Simulation summary

Li3La8Mn2Sb3O24 (space group P-1) | r2SCAN+U (remark: the magnetic order is undecided) | maximum atomic magnetic moment μ_max: 4.21 μ_B | μ_0M_s: 0.05 T | E(lowest non-FM order) − E(FM): 0.0 meV per magnetic atom
Cr6B (space group R-3m) | DFT-r2SCAN | formation energy from the elements: 0.15 eV atom⁻¹
Ti2GeN (space group P6_3/mmc) | DFT-r2SCAN | cell volume per atom: 12.7 A^3/atom
ZnPdScF7 (space group P21/c) | DFT-r2SCAN | formation energy from the elements: -2.88 eV atom⁻¹
Hg2La (space group P6/mmm) | DFT-r2SCAN | compression modulus: 58 GPa
(2 0 -1) InBiS2 surface (space group P2_1/m) | r2SCAN+rVV10 | surface energy γ: 0.53 J/m^2
BiMoO3 (space group Fd-3m) | r2SCAN+rVV10 | magnetic moment per atom: 0.40 μ_B/atom
Ti16OsCu5Te2 (space group P1) | HSE06+D3 | volumetric mass density: 7.01 g/cm³ | formation energy with respect to competing phases: 51 meV per atom
SrTh2H6 (space group Immm), (010) surface | DFT-r2SCAN | surface energy γ: 0.91 J/m^2
V2CrFeLiCsO9 (space group P2_1/m) | DFT-r2SCAN | volumetric mass density: 3.74 g/cm³ | formation energy with respect to competing phases: 25 meV per atom | E_coh: 5.39 eV atom⁻¹
germanium diiodide (GeI2) (space group Fd-3m), (1 0 0) face | DFT-r2SCAN | surface energy γ: 0.09 J/m^2
zinc nitride (Zn3N2) (space group Ia-3), non-spin-polarized | DFT-r2SCAN | cell volume per atom: 11.5 A^3/atom